r2SCAN+rVV10 predicts that ZrVTe4 (P-3m1) (2 + 2 superlattice) has a density of states within about 0.4 eV of the Fermi level of 0.564 states/eV per atom, a spin polarisation near the Fermi level of 54.36 % and a largest spin moment on one atom of 1.722 μB.
r2SCAN predicts that Ba2Cu2AsSb (Pmma, No. 51) has a density of 6.081 g/cm³, a mean distance to the nearest neighbour of 2.834 Å, a lattice constant a of 9.451 Å, a lattice constant b of 4.465 Å, a lattice constant c of 7.746 Å and a mean distance from Ba to its 12 nearest neighbours of 3.499 Å.
r2SCAN gives Cu2AlGaO4 (P2/m) (1 + 1 superlattice) a mean electron effective mass of 0.59 electron masses.
SevenNet-l3i5 (machine-learned potential) gives La2Lu2SiGeO (I4mm, No. 107) ((1+1) SL) a shear modulus (Hill average) of 33.75 GPa, a Young's modulus (Hill average) of 90.36 GPa, a highest zone-centre vibration of the computed cell of 301.9 cm⁻¹, a Poisson's ratio (Hill average) of 0.339, a longitudinal speed of sound in a polycrystal of 4.264 km/s and a transverse speed of sound in a polycrystal of 2.105 km/s.
PBEsol predicts that Fe4MnCoPt4Ni2 (P4mm, No. 99) ((1+1) SL) has a formation energy of -0.1 eV per atom.
HSE06 gives NbPt2 (Immm, No. 71) a density of states within about 0.4 eV of the Fermi level of 0.437 states/eV per atom.
PBEsol predicts that NiAs-type IrSn has a density of states within about 0.4 eV of the Fermi level of 0.449 states/eV per atom.
mTASK predicts that a sheet of Te2Se (two layers, parallel, Te over Te) (remark: doubtful: a label or description may not fit the structure that was computed) has a calculated band gap of 0.8 eV.